Computed values

1. tetragonal Al$_2$AuNb (P4/mmm), -2% equibiaxial strain in (100): r2SCAN+SOC volume 15.7 Å³ per atom
2. orthorhombic WVP$_2$ (Pmc2$_1$): LDA volume 13.4 Å³ per atom